Q: What does rev-vdW-DF2 give for an adlayer of atomic C on Si-terminated Mo3Si(110) (1.35 nm² cell) (remark: lies above a mixture of thinner and denser layers in rev-vdW-DF2)?
A: The φ (coverage 3.0 nm⁻²) is 5.18 eV and the average Bader charge per adsorbate at a coverage of 3.0 nm⁻² is -1.44 e.

Q: What does PBEsol on rescaled r2SCAN geometries give for a free-standing 0.81 nm diameter [010] nanowire of TiSi2 (Fddd) (with a the shortest axis and c the longest, 30 atoms per repeat, as Ti10Si20) (remark: this method missed its lab check on elements' work functions; partly reconstructed from the ideal cut)?
A: The work function is 3.89 eV.

Q: What does PBEsol on rescaled r2SCAN geometries give for an unsupported (110) film with a thickness of 0.62 nm, made of cobalt monosilicide (P2₁3, no. 198) (12 atomic layers, both faces Si-terminated and cut 0.58 Å above the next Co/Si layer) (remark: this method missed its lab check on elements' work functions)?
A: The work function is 5.06 eV.

Q: What does rev-vdW-DF2//r2SCAN+rVV10 give for initially bare cubic TaN(100), after adsorbing 10.4 F per nm² (0.77 nm² cell) (remark: r2SCAN+rVV10's magnetism here may be an artefact; the slab may be too thin; the starting surface has a lower form)?
A: The work function is 7.10 eV and the work function shift with respect to the unmodified surface is 3.58 eV.

Task: estimate the rev-vdW-DF2 result for an adlayer of SiF on Rh(211) (1.07 nm² cell).
Answer: φ (coverage 0.9 nm⁻²) 5.40 eV, average Bader charge per adsorbate at a coverage of 0.9 nm⁻² 0.59 e, φ (coverage 3.7 nm⁻²) 5.96 eV, average Bader charge per adsorbate at a coverage of 3.7 nm⁻² 0.64 e, φ (coverage 5.6 nm⁻²) 6.16 eV and average Bader charge per adsorbate at a coverage of 5.6 nm⁻² 0.67 e

Q: What does RPBE//r2SCAN+rVV10 give for N-covered Ni(100) at a coverage of 4.2 N atoms/nm², starting from the clean surface (0.96 nm² cell) (remark: its electronic state is in doubt; r2SCAN+rVV10 missed its lab check on level shifts)?
A: The work function is 5.00 eV and the work function shift with respect to the unmodified surface is 0.22 eV.

Task: estimate the rev-vdW-DF2 result for an atomic N overlayer on CsCl-type RuSi(110) terminated by both Ru and Si (0.97 nm² cell) (remark: lies above a mixture of thinner and denser layers in rev-vdW-DF2).
Answer: φ (coverage 4.1 nm⁻²) 5.36 eV and average Bader charge per adsorbate at a coverage of 4.1 nm⁻² -1.60 e

Task: estimate the r2SCAN+rVV10 result for a full inhibitor layer of thiophene (bound by thiophene → C4H4S*) on pristine W(110) (1.48 nm² cell, 2.7 molecules per nm²).
Answer: work function 3.56 eV

Task: estimate the rev-vdW-DF2 result for an adlayer of CN on the Al-terminated (110) surface of Al₃Ta (1.4 nm² cell) (remark: the surface itself rearranges; lies above a mixture of thinner and denser layers in rev-vdW-DF2).
Answer: φ (coverage 2.9 nm⁻²) 4.51 eV

Q: What does r²SCAN give for an unsupported (100) film with a thickness of 0.61 nm, made of scandium trialuminide (Pm3̄m, no. 221) (3 atomic layers, both faces Al-terminated, with 6 F atoms/nm² adsorbed in an ordered layer on the top face) (remark: this method missed its lab check on elements' work functions)?
A: The average work function of the top and bottom surfaces is 4.19 eV.

Task: estimate the rev-vdW-DF2 result for C adlayer on MnP-structured RhSi(011), Si-terminated, indexed in the b < a < c axis setting (1.58 nm² cell) (remark: the surface itself rearranges).
Answer: φ (coverage 10.1 nm⁻²) 4.92 eV and average Bader charge per adsorbate at a coverage of 10.1 nm⁻² -1.63 e

Task: estimate the PBEsol on rescaled r2SCAN geometries result for an unsupported (0001) film with a thickness of 3.02 nm, made of osmium (P6₃/mmc, no. 194) (14 atomic layers) (remark: this method missed its lab check on elements' work functions).
Answer: work function 5.44 eV

Q: What does r2SCAN+rVV10 give for Pt lattice-matched in-plane to an Nb(100) substrate (1 monolayer)?
A: The work function is 4.90 eV, the closest film–substrate contact to Nb, first film layer is 2.67 Å, the average Bader charge of the first-layer atoms is -1.01 e, the top-layer spin magnetic moment per atom (Hirshfeld, absolute value) is 0.00 Bohr magnetons and the d-band center of the topmost atomic layer (EF = 0) is -2.96 eV.

Task: estimate the rev-vdW-DF2 result for NH₃* on Mo(111) (1.2 nm² cell).
Answer: φ (coverage 0.8 nm⁻²) 3.64 eV, average Bader charge per adsorbate at a coverage of 0.8 nm⁻² 0.04 e, φ (coverage 3.3 nm⁻²) 2.56 eV, average Bader charge per adsorbate at a coverage of 3.3 nm⁻² -0.03 e, φ (coverage 5.8 nm⁻²) 2.27 eV and average Bader charge per adsorbate at a coverage of 5.8 nm⁻² -0.10 e

Q: What does rev-vdW-DF2 give for an adlayer of chd on Al-terminated RuAl(100) (1.07 nm² cell, chd: 1,3-cyclohexadiene)?
A: The φ (coverage 0.9 nm⁻²) is 3.47 eV, the average Bader charge per adsorbate at a coverage of 0.9 nm⁻² is -1.58 e, the φ (coverage 1.9 nm⁻²) is 3.54 eV, the average Bader charge per adsorbate at a coverage of 1.9 nm⁻² is -1.56 e, the φ (coverage 2.8 nm⁻²) is 3.65 eV and the average Bader charge per adsorbate at a coverage of 2.8 nm⁻² is -1.54 e.

Q: What does RPBE//r2SCAN+rVV10 give for Cl-adsorbed TiN(100) (θ = 5.6 Cl/nm², initially adsorbate-free surface) (0.71 nm² cell)?
A: The work function is 5.72 eV and the work function shift with respect to the unmodified surface is 3.09 eV.

Task: estimate the rev-vdW-DF2 result for C adatom layer on CoSi₂(110) terminated by both Co and Si atoms (1.21 nm² cell) (remark: the surface itself rearranges; may be far too high, as forms that rebuild the surface were set aside).
Answer: φ (coverage 7.4 nm⁻²) 5.02 eV, average Bader charge per adsorbate at a coverage of 7.4 nm⁻² -1.99 e, φ (coverage 8.2 nm⁻²) 5.31 eV and average Bader charge per adsorbate at a coverage of 8.2 nm⁻² -2.13 e

Task: estimate the RPBE//r2SCAN+rVV10 result for initially bare Al(111), after adsorbing 7.3 Cl per nm² (0.83 nm² cell) (remark: a rebuilt layer, which a real surface needn't reach; r2SCAN+rVV10 missed its lab check on level shifts).
Answer: work function 5.15 eV and work function shift with respect to the unmodified surface 1.13 eV

Task: estimate the RPBE//r2SCAN+rVV10 result for S-covered Ru(0001) at a coverage of 1.3 S atoms/nm², starting from the clean surface (0.76 nm² cell) (remark: r2SCAN+rVV10 missed its lab check on level shifts).
Answer: work function 4.86 eV and work function shift with respect to the unmodified surface 0.06 eV

Task: estimate the r2SCAN+rVV10 result for one gallium adatom on unsupported graphene with a 555–777 reconstructed divacancy (where it lands, in a periodic sheet of 70 atoms).
Answer: work function of the face carrying the atom 4.48 eV

Q: What does RPBE on rescaled r2SCAN geometries give for a free-standing 1.11 nm thick (0001) film of MoP (P-6m2) (7 atomic layers, both faces Mo-terminated, with 5.5 N atoms/nm² adsorbed in an ordered layer on the top face) (remark: this method missed its lab check on elements' work functions)?
A: The average work function of the top and bottom surfaces is 4.28 eV.

Task: estimate the RPBE on rescaled r2SCAN geometries result for an unsupported (001) film with a thickness of 0.78 nm, made of molybdenum disilicide (I4/mmm, no. 139) (6 atomic layers, both faces Si-terminated and cut 1.29 Å above the next Mo layer, with 9.7 H atoms/nm² adsorbed in an ordered layer on the top face) (remark: this method missed its lab check on elements' work functions).
Answer: average work function of the top and bottom surfaces 4.52 eV

Task: estimate the r2SCAN+rVV10 result for Zn lattice-matched in-plane to an Zr(0001) substrate (3 monolayers) (remark: the slab's magnetism may be an artefact).
Answer: work function 3.90 eV, closest film–substrate contact to Zr, first film layer 2.91 Å and top-layer spin magnetic moment per atom (Hirshfeld, absolute value) 0.00 Bohr magnetons

Task: estimate the r²SCAN result for an unsupported (100) film with a thickness of 1.24 nm, made of gold (Fm3̄m, no. 225) (6 atomic layers) (remark: this method missed its lab check on elements' work functions).
Answer: work function 5.09 eV

Task: estimate the rev-vdW-DF2 result for the OH-covered Si-terminated HfSi(210) surface (cell axes b < c < a) (1.07 nm² cell) (remark: lies above a mixture of thinner and denser layers in rev-vdW-DF2).
Answer: φ (coverage 5.6 nm⁻²) 4.45 eV, average Bader charge per adsorbate at a coverage of 5.6 nm⁻² -0.64 e, φ (coverage 11.2 nm⁻²) 4.51 eV and average Bader charge per adsorbate at a coverage of 11.2 nm⁻² -0.67 e

Task: estimate the RPBE//r2SCAN+rVV10 result for O-adsorbed NiAl(110) (θ = 8.7 O/nm², initially adsorbate-free surface) (0.92 nm² cell) (remark: a rebuilt layer, which a real surface needn't reach; r2SCAN+rVV10 missed its lab check on level shifts; r2SCAN+rVV10's magnetism here may be an artefact).
Answer: work function 4.96 eV and work function shift with respect to the unmodified surface 0.34 eV

Q: What does r2SCAN+rVV10 give for Ti on free-standing graphene with an N_4 divacancy (N substituting rim carbons) (where it lands, in a periodic sheet of 70 atoms)?
A: The work function of the face carrying the atom is 3.72 eV.

Q: What does RPBE on rescaled r2SCAN geometries give for a free-standing 0.4 nm thick (010) film of Ru2Si (Pnma) (2 atomic layers) (remark: this method missed its lab check on elements' work functions)?
A: The work function is 4.55 eV.

Task: estimate the r2SCAN+rVV10 result for free-standing graphene with a divacancy whose 4 rim atoms are replaced by O (in a periodic sheet of 70 atoms).
Answer: work function 3.96 eV

Task: estimate the RPBE on rescaled r2SCAN geometries result for an isolated [111] nanowire with a diameter of 0.99 nm, made of copper (Fm3̄m, no. 225) (42 atoms per repeat) (remark: this method missed its lab check on elements' work functions).
Answer: work function 4.11 eV

Q: What does r2SCAN+rVV10 give for Ti lattice-matched in-plane to an Re(0001) substrate (2 monolayers)?
A: The work function is 4.34 eV, the closest film–substrate contact to Re, first film layer is 2.69 Å, the top-layer spin magnetic moment per atom (Hirshfeld, absolute value) is 1.10 Bohr magnetons and the d-band center of the topmost atomic layer (EF = 0) is 1.33 eV.

Task: estimate the RPBE on rescaled r2SCAN geometries result for a free-standing 0.35 nm thick (10-10) film of VSi2 (P6222) (5 atomic layers, both faces Si-terminated and cut 0.64 Å above the next Si layer) (remark: this method missed its lab check on elements' work functions).
Answer: work function 4.51 eV